DFT results

formula; symmetry; system; method; calculated bandgap energy [eV]
chromium monocarbide; Fm-3m, cubic; +1.6% biaxial strain in the (110) plane, other dimensions held; HSE06 hybrid DFT; 0.00
LaNaSe2; R-3m, rhombohedral; -; DFT-LDA; 2.01
AlCo3V2; P4/mmm, tetragonal; -; optPBE-vdW; 0.00
YLaH4; P4/mmm, tetragonal; 1 + 1 superlattice; HISS; 0.00